Simulation summary

Q: What does DFT-PBEsol give for Au2MoNb2 (No. 139)?
A: The volume is 16.7 Å³ per atom.

Q: What does PBE0 give for HgBeS2 (No. 160)?
A: The volume is 19.6 Å³ per atom.